monoclinic Mn<sub>3</sub>Fe<sub>2</sub>Ge<sub>2</sub>Si (Cm) was studied in r²SCAN, where its shear modulus G equals 70 GPa and its Young's modulus equals 171 GPa. monoclinic Ba<sub>5</sub>Ru<sub>2</sub>O<sub>9</sub>(O<sub>2</sub>) (C2/c) was studied in r2SCAN+rVV10, where its average volume per atom equals 15.2 Å3/atom. 1T-GeTe2 (P-3m1) was studied in r2SCAN+rVV10, where its average volume per atom equals 28.4 Å3/atom. Within r²SCAN, cubic Os<sub>3</sub>Ga<sub>2</sub>As<sub>5</sub> (I-43m) is found to have a magnetization M of 0.00 μ_B/atom. CaTa3Ru4 (Im-3m) was studied in r²SCAN, where its shear modulus G equals 97 GPa and its Young's modulus equals 256 GPa. Within RPBE, the (010) orthorhombic SrIrSn<sub>2</sub> surface (Cmcm) (slab: large) is found to have a C adsorption energy (RPBE) of 3.66 eV, a RPBE-calculated adsorption energy E<sub>ads</sub> for CH<sub>3</sub> of 0.79 eV and a ΔE(*C) − ΔE(*CH<sub>3</sub>) (GGA-RPBE) of 2.87 eV. Within the study of adsorption in BEEF-vdW (on RPBE's structures), the (100) rutile NbO<sub>2</sub> surface (P4<sub>2</sub>/mnm) is found to have a σ<sub>BEEF</sub>-vdW(ΔE<sub>ads</sub>(H)) of 0.15 eV. Within GGA-PBEsol, orthorhombic VCoB (Pnma) is found to have an enthalpy of formation of -0.61 eV/atom. Within r²SCAN, the (001) orthorhombic Ni<sub>5</sub>Ta<sub>11</sub>O<sub>32</sub> surface (Cmmm) is found to have a surface energy γ of 1.46 J m-2. orthorhombic Sc<sub>4</sub>Se<sub>2</sub>S (Cmmm) was studied in r²SCAN, where its average volume per atom equals 21.2 Å3/atom. rhombohedral LiMg<sub>3</sub>V<sub>3</sub>O<sub>7</sub> (R3) was studied in r²SCAN, where its largest atomic magnetic moment equals 2.01 μ_B, its magnetization equals 0.00 T and its E(lowest non-FM order) − E(FM) equals -206 meV per magnetic atom. tetragonal Ba<sub>3</sub>HfO<sub>5</sub> (P4/ncc) was studied in r²SCAN, where its magnetization M equals 0.00 μ_B/atom.